Computed values

1. fluorinated silica glass (SiOF) at 7 at.% F (simulated as Si₃₆F₈O₆₈), reaction Si-F + NH3 → Si-NH2 + HF of one molecule with one Si-F bond, minimum over the sampled bonds of this type: r2SCAN on r2SCAN+rVV10 geometries (remark: the same calculation in r2SCAN+rVV10 missed its lab check on reaction energies; the glass is a bond-switching model) reaction energy (from the free gas and the empty glass, with the by-product removed to the gas, negative if favourable) 0.81 eV
2. (2×1) Ge(100) with Cl on every dimer atom, one each, etch step (*Ge)GeCl3 → *GeCl + GeCl2(g) (GeCl2 leaving; once the site has reacted with 2 HCl), 1.28 nm² slab cell: r2SCAN+rVV10 (remark: this method missed its lab check on desorption; includes the strain of a crowded layer) reaction energy (to the separated products) 0.66 eV, desorption energy of the gaseous product 0.43 eV